| Crystal | Symmetry | System | Theory | Remark | Fermi-contact hyperfine coupling a for silicon-29 [MHz] | Anisotropic ²⁹Si hyperfine constant b (A∥ = a + 2b) [MHz] |
|---|---|---|---|---|---|---|
| diamond cubic elemental silicon | Fd-3m, #227 | interstitial vanadium, charge 0, spin 5/2, about Td symmetry, nucleus: Si with 4 Si at 2.35 to 2.36 Å, 5.95 Å from the atom with the most spin, mean of 12 alike | DD-PBE0 on HSE06 geometries | the ground state is unsure; the isotropic part lacks core polarization | -4.02 | -0.15 |
| 4H-carborundum | - | interstitial nitrogen next to interstitial oxygen, 4H polytype, charge +2, spin 1/2, about Cs symmetry, nucleus: Si with 4 C at 1.86 to 1.97 Å, 2.81 Å from the atom with the most spin, mean of 2 alike | PBEsol on HSE06 geometries | the isotropic part lacks core polarization | -40.0 | -7.57 |
| alpha-quartz silicon dioxide | - | silicon-site carbon next to silicon-site carbon, charge +1, spin 1/2, about C1 symmetry, nucleus: Si with 4 O at 1.61 Å, 4.11 Å from the atom with the most spin | r²SCAN on HSE06 geometries | the isotropic part lacks core polarization | -2.11 | -0.50 |
| β-trisilicon tetranitride | - | nitrogen on the silicon site, charge +2, spin 1/2, about Cs symmetry, nucleus: Si with 4 N at 1.73 to 1.75 Å, 3.35 Å from the atom with the most spin, mean of 2 alike | PBEsol on HSE06 geometries | the isotropic part lacks core polarization | 3.18 | -0.55 |